First-principles data

Within DFT (r2SCAN), CrMnSb2O8 (Cmmm) (+0.75% shear strain between [010] and [100]) is found to have a maximum local spin moment of 3.708 Bohr magnetons, a strain energy of 0.073 meV atom⁻¹ and a shear stress τ of 0.286 GPa.